Calculated properties

crystal	space group	method	result
Hf2NiRh	P2_1/m, #11	r²SCAN	colour parameter L* 79; a* coordinate in CIELAB color space 0.00; color parameter b* 6; CIELAB chroma 6
SrPdPtSn2	I-4m2, #119	r²SCAN	imaginary part of the interband dielectric function at 3 eV 8.5; imaginary part of the interband dielectric function at 5 eV 6.2
Li2CrOsO6	P2_1/c, #14	r²SCAN	closest Os–O contact distance 1.88 Å; closest Cr–O contact distance 1.92 Å; closest Li–O contact distance 1.97 Å
KGaSnS4	P-1	r2SCAN+rVV10	average atomic basin volume of potassium from Bader analysis 23.0 Å^3; average atomic basin volume of gallium from Bader analysis 12.1 Å^3; average atomic basin volume of tin from Bader analysis 17.9 Å^3; average atomic basin volume of sulfur from Bader analysis 34.0 Å^3
Fe2Zn	I41/amd	r²SCAN	Zn atomic magnetic moment μ(Zn) -0.09 μ_B
BaLaF6	P-1, #2	r²SCAN	DOS effective mass md* of the conduction band 16 mₑ; effective density of states in the conduction band at 300 K 1.6e+21 cm^-3; energy separation to the next conduction band of the same spin 0.00 eV; mh 12 mₑ; effective hole mass for density of states calculations 9.0 mₑ; effective density of states for holes at T = 300 K 6.8e+20 cm^-3
Sr6PtAu2	P2_1/c, #14	r²SCAN	closest Sr–Pt contact distance 2.94 Å; closest Sr–Au contact distance 3.18 Å
Ba2Au4Zn3Bi	P-4m2, #115	r²SCAN	Ba 5p orbital occupancy per atom 6.0; EF-referenced center of mass of the occupied Ba 5p partial DOS -13.81 eV; Au 5d orbital occupancy per atom 9.8; EF-referenced center of mass of the occupied Au 5d partial DOS -4.63 eV; Zn 3d orbital occupancy per atom 10; EF-referenced center of mass of the occupied Zn 3d partial DOS -7.43 eV
CH2O2·HF	Pnma, #62	r2SCAN+rVV10	main component Vzz of the EFG tensor at C 4.81 ×10²¹ V/m²; ηQ(C) 0.76; main component Vzz of the EFG tensor at F 19.2 ×10²¹ V/m²; ηQ(F) 0.01
Na2NbPN4	I-4, #82	r2SCAN shifted to the HSE06 gap	photon energy at which the direct absorption coefficient reaches 1 μm⁻¹ 4.01 eV; computed excess of the optical onset over the energy gap 0.41 eV; photon energy at which the direct absorption coefficient reaches 10 μm⁻¹ 4.11 eV; α at 589 nm (direct transitions only) 0.00 per μm; maximum theoretical PV efficiency for a 0.5-micrometer-thick absorber (direct absorption only) 0.0 %
Ti2Rh3Sn	P-3m1, #164	r²SCAN	computed band gap with SOC 0.00 eV
HfTi2ZnN	P4/mmm, #123	r²SCAN	ratio of absorption cross-section to particle volume for a small sphere suspended in water at wavelengths of 400 to 700 nm 12 μm²/μm³; ratio of absorption cross-section to particle volume for a small sphere suspended in water at wavelengths of 700 to 1350 nm 4.8 μm²/μm³
Ti2Nb4Ge5	Ibam, #72	r²SCAN	plasma energy ħω_p 2.54 eV; Fermi-surface rms average of vF 2.96 ×10⁵ m/s; product of resistivity and mean free path 24.1 ×10⁻¹⁶ Ω m²; lowest Drude plasma frequency 2.03 eV; ωp,max 3.03 eV; best-axis ρλ 17.4 ×10⁻¹⁶ Ω m²
Ba4YCo3O12	Cm, #8	r2SCAN+U	convex hull distance ΔE_hull 19 meV/atom; density 6.17 g/cc
Y2Ir2Al	Immm, #71	r²SCAN	average atomic basin volume of yttrium from Bader analysis 15.1 Å^3; average atomic basin volume of iridium from Bader analysis 30.5 Å^3; average atomic basin volume of aluminum from Bader analysis 9.6 Å^3
CoPt4Cu2	Cmmm, #65	r²SCAN	computed band gap with SOC 0.00 eV